Computed values

When a calcium–vacancy defect pair (Ca_Ga–V_O) in monoclinic gallium sesquioxide (charge +3, spin 1, on the Ga site with 4 O at a mean 1.84 Å and the O site with 3 Ga at a mean 1.91 Å, about C1 symmetry, nucleus: Ga with 6 O at 1.92 to 2.07 Å, 2.07 Å from the atom with the most spin, mean of 2 alike) is calculated with r²SCAN on HSE06 geometries, the spin density integrated over the atom's Voronoi cell is -0.007 electrons.
We ran HSE06 on B on Ga's site next to Ga on As's site in zinc-blende GaAs (F-43m) (charge -1, spin 1/2, about Cs symmetry, nucleus: Ga with 4 As at 2.46 to 2.47 Å, 6.21 Å from the atom with the most spin, mean of 2 alike) and found that its spin density integrated over the atom's Voronoi cell is 0.024 electrons, its l = 0 projected spin population in the atom's PAW sphere is 0.004 electrons, its p-projected spin magnetization within the atom's PAW sphere is 0.015 electrons and its integrated d spin density inside the atomic PAW sphere is 0.003 electrons.
When a zirconium–zirconium defect pair (Zr_Si–Zr_Si) in low quartz (silicon(IV) oxide) (charge +1, spin 1/2, about C1 symmetry, nucleus: Si with 4 O at 1.61 Å, 4.24 Å from the atom with the most spin) is calculated with r²SCAN on HSE06 geometries, the spin density integrated over the atom's Voronoi cell is 0.000 electrons.
We ran DD-PBE0 on HSE06 geometries on a scandium–hydrogen defect pair (Sc_Hf–H_i) in hafnium zirconate (Pc) (polar orthorhombic phase, Hf and Zr in alternate (001) planes, charge -1, spin 1/2, about C1 symmetry, nucleus: Hf with 7 O at 2.04 to 2.28 Å and 1 H at 2.42 Å, 3.36 Å from the atom with the most spin) (remark: this charge is never the stable one) and found that its spin density integrated over the atom's Voronoi cell is 0.043 electrons.
We ran HSE06 on a pair made of carbon on the silicon site and vanadium incorporated on the silicon sublattice in 4H-carborundum (4H polytype, charge -1, spin 1, on the quasi-cubic site of Si and the quasi-cubic site of Si, about C1 symmetry, nucleus: Si with 4 C at 1.88 to 1.92 Å, 3.03 Å from the atom with the most spin) and found that its spin density integrated over the atom's Voronoi cell is 0.010 electrons, its l = 0 projected spin population in the atom's PAW sphere is 0.003 electrons and its p-projected spin magnetization within the atom's PAW sphere is 0.004 electrons.
We ran HSE06 on a phosphorus–phosphorus defect pair (P_Si–P_Si) in sinoite (disilicon dinitride oxide) (charge -1, spin 1/2, about C1 symmetry, nucleus: Si with 1 O at 1.62 Å and 3 N at 1.71 to 1.74 Å, 2.63 Å from the atom with the most spin) (remark: this charge is never the stable one) and found that its spin density integrated over the atom's Voronoi cell is 0.017 electrons, its l = 0 projected spin population in the atom's PAW sphere is 0.001 electrons, its p-projected spin magnetization within the atom's PAW sphere is 0.003 electrons and its integrated d spin density inside the atomic PAW sphere is 0.004 electrons.
We ran r²SCAN on HSE06 geometries on In on Ge's site next to a vacancy of Ge in diamond-cubic Ge (Fd-3m) (at the measured lattice, charge 0, spin 1/2, about C2h symmetry, nucleus: Ge with 4 Ge at 2.45 to 2.46 Å, 6.34 Å from the atom with the most spin, mean of 2 alike) (remark: probably depends on the cell's size; sensitive to the k-mesh) and found that its spin density integrated over the atom's Voronoi cell is 0.006 electrons.
When vanadium (V, which isn't a vacancy) on Ti's site in anatase TiO2 (I41/amd) (charge 0, spin 1/2, about Cs symmetry, nucleus: V with 6 O at 1.77 to 2.08 Å, part of the defect and with the most spin) is calculated with r²SCAN on HSE06 geometries, the spin density integrated over the atom's Voronoi cell is 0.948 electrons.
We ran PBEsol on HSE06 geometries on a gallium–chromium defect pair (Ga_Si–Cr_i) in diamond cubic elemental silicon (Fd-3m) (charge +1, spin 2, about Cs symmetry, nucleus: Si with 4 Si at 2.33 to 2.36 Å, 4.88 Å from the atom with the most spin) and found that its spin density integrated over the atom's Voronoi cell is 0.029 electrons.
We ran DD-PBE0 on HSE06 geometries on a carbon–zinc defect pair (C_O–Zn_Al) in alpha-aluminum(III) oxide (charge 0, spin 1/2, about C1 symmetry, nucleus: Al with 6 O at 1.83 to 1.98 Å, 2.89 Å from the atom with the most spin) (remark: this charge is never the stable one) and found that its spin density integrated over the atom's Voronoi cell is 0.006 electrons.
When a nitrogen–hydrogen defect pair (N_O–H_i) in A-lanthanum sesquioxide (charge -1, spin 1/2, on the O site with 6 La at a mean 2.73 Å, about C3v symmetry, nucleus: La with 6 O at 2.36 to 2.78 Å, 1 H at 2.38 Å and 1 N at 2.83 Å, 2.38 Å from the atom with the most spin, mean of 3 alike) is calculated with DD-PBE0 on HSE06 geometries (remark: this charge is never the stable one), the spin density integrated over the atom's Voronoi cell is 0.061 electrons.
We ran r²SCAN on HSE06 geometries on O on P's site next to interstitial H in zinc-blende InP (F-43m) (charge +1, spin 1/2, about C3v symmetry, nucleus: P with 4 In at 2.55 to 2.59 Å, 4.11 Å from the atom with the most spin, mean of 6 alike) (remark: this charge is never the stable one) and found that its spin density integrated over the atom's Voronoi cell is 0.009 electrons.
When lanthanum incorporated on the hafnium sublattice in hafnon (hafnium(IV) silicate) (charge +1, spin 1, about C1 symmetry, nucleus: Si with 4 O at 1.60 to 1.65 Å, 1.65 Å from the atom with the most spin, mean of 2 alike) is calculated with PBEsol on HSE06 geometries (remark: the defect's images may have set the spin's place), the spin density integrated over the atom's Voronoi cell is -0.005 electrons.
When Sn on Hf's site next to Sn on Hf's site in monoclinic HfO2 (P21/c) (charge +1, spin 1/2, about C1 symmetry, nucleus: Sn with 7 O at 2.03 to 2.36 Å, part of the defect, 2.17 Å from the atom with the most spin) is calculated with DD-PBE0 on HSE06 geometries, the spin density integrated over the atom's Voronoi cell is -0.006 electrons.
We ran DD-PBE0 on HSE06 geometries on molybdenum incorporated on the titanium sublattice in tetragonal strontium titanium trioxide (charge +1, spin 1/2, about C1 symmetry, nucleus: Mo with 6 O at 1.86 to 2.02 Å, part of the defect and with the most spin) (remark: some of the distortion may be the host's own) and found that its spin density integrated over the atom's Voronoi cell is 0.666 electrons.
We ran PBEsol on HSE06 geometries on molybdenum incorporated on the aluminum sublattice in w-aluminium nitride (charge +1, spin 1, about C3v symmetry, nucleus: Mo with 4 N at 1.96 to 2.06 Å, part of the defect and with the most spin) and found that its spin density integrated over the atom's Voronoi cell is 1.440 electrons.